TPSS run on Ba2Pt2Au2BiAsP2 [P4mm, #99] (remark: doubtful: it includes the strain energy of another functional's geometry) finished: formation enthalpy = -0.69 eV atom⁻¹